anatase-type TiO₂ with Sn occupying 3 of the Ti sites in 8 formula units, single quasirandom atomic arrangement, relaxed to σij = 0 by HSE06 on r²SCAN+rVV10 geometries (remark: the same calculation in r2SCAN+rVV10 missed its lab check; these methods wrongly put other TiO2 phases below rutile) -> energy relative to rutile -1.1 meV per formula unit